formula & symmetry & system & theory & remark & result \\
\hline
baddeleyite (zirconia) & - & defect pair of a substitutional Ge impurity at the Zr site and a substitutional La impurity at the Zr site & HSE06 & - & μ$_{spin}$(q = +2) 3 μ_B; μ$_{spin}$(q = 0) 1 μ_B; μ$_{spin}$(q = -1) 0 μ_B; μ$_{spin}$(q = -3) 0 μ_B \\
diamond cubic Si & Fd-3m & C on Si's site next to interstitial C & HSE06 & another spin is within 0.1 eV & μ$_{spin}$(q = 0) 2 μ_B \\
m-hafnium oxide & - & substitutional Al impurity at the Hf site & HSE06 & the host may rearrange around Al_Hf(+1) & μ$_{spin}$(q = +1) 2 μ_B \\
alpha-alumina & No. 167 & defect pair of a substitutional Cl impurity at the O site and a substitutional N impurity at the O site & HSE06 & - & μ$_{spin}$(q = +2) 0 μ_B; μ$_{spin}$(q = +1) 1 μ_B; μ$_{spin}$(q = 0) 0 μ_B \\
4H-silicon carbide & - & defect pair of a substitutional Cl impurity at the C site and a H interstitial & HSE06 & Cl_C–H_i(+4) may not be converged & μ$_{spin}$(q = +4) 0 μ_B \\
hexagonal La2O3 & P-3m1 & interstitial O & HSE06 & - & μ$_{spin}$(q = 0) 0 μ_B; μ$_{spin}$(q = -2) 0 μ_B \\
HZO & No. 7 & defect pair of a substitutional Al impurity at the Hf site and a substitutional Ti impurity at the Hf site, an ordered alloy & HSE06 & Al_Hf–Ti_Hf can rearrange into a lower defect & μ$_{spin}$(q = 0) 1 μ_B; μ$_{spin}$(q = -1) 0 μ_B; μ$_{spin}$(q = -2) 1 μ_B; μ$_{spin}$(q = -3) 2 μ_B \\
monoclinic gallium oxide & - & defect pair of a substitutional Zn impurity at the Ga site and a substitutional Zn impurity at the Ga site & HSE06 & the host may rearrange around Zn_Ga–Zn_Ga(+1) & μ$_{spin}$(q = +1) 1 μ_B \\
wurtzite gallium nitride & No. 186 & defect pair of a substitutional Ge impurity at the Ga site and a substitutional Li impurity at the Ga site & HSE06 & - & μ$_{spin}$(q = +1) 2 μ_B; μ$_{spin}$(q = 0) 1 μ_B; μ$_{spin}$(q = -1) 0 μ_B \\
InGaZnO4 & P2/m & Hf on In's site next to Si on Ga's site, an ordered alloy & HSE06 & - & μ$_{spin}$(q = +2) 0 μ_B \\